Computed values

crystal & space group & method & permittivity at 633 nm (ε1) & permittivity at 633 nm (ε2) \\
\hline
tetragonal intermetallic Mg$_{3}$Pd$_{4}$Zn$_{4}$ & I4/mmm & r2SCAN & -13 & 6.6 \\
hexagonal intermetallic LaAu$_{6}$Ga$_{4}$ & P-6m2 & r2SCAN & -11 & 19 \\
orthorhombic intermetallic CaSn$_{4}$ & Imma & r2SCAN & -23 & 25 \\
tetragonal lanthanum ruthenium iridium silicide LaRuIrSi$_{2}$ & I-4m2 & r2SCAN & 5.9 & 15 \\